{"compound": "zinc-blende GaAs", "space_group": "F-43m", "system": "Ta on Ga's site", "method": "hybrid DFT (HSE06)", "distance from the Ta atom to its nearest neighbour, As (charge +2) [Å]": 2.47, "displacement of the Ta atom from the lattice site (charge +2) [Å]": 0.12, "distance from the Ta atom to its nearest neighbour, As (charge +1) [Å]": 2.49, "displacement of the Ta atom from the lattice site (charge +1) [Å]": 0.09, "distance from the Ta atom to its nearest neighbour, As (charge 0) [Å]": 2.49, "displacement of the Ta atom from the lattice site (charge 0) [Å]": 0.04}
{"compound": "e + CI2 → I + CI+ + 2e (dissociative ionization, gas phase)", "method": "ωB97M-V//ωB97X-D3(BJ)", "thermochemical threshold energy at 0 K [eV]": 10.54}